{"formula": "monoclinic HfO2", "sg": "P21/c", "case": "Ca on Hf's site next to Sn on Hf's site, charge -1, spin 1/2, about C1 symmetry, nucleus: O with 1 Sn at 2.00 Å, 1 Hf at 2.09 Å, 1 O at 2.16 Å and 1 Ca at 2.44 Å, with the most spin", "xc": "PBEsol on HSE06 geometries", "remark": "this charge is never the stable one; the sign means little, as η is near 1", "quadrupole coupling eQVzz/h of ¹⁷O [MHz]": 6.66}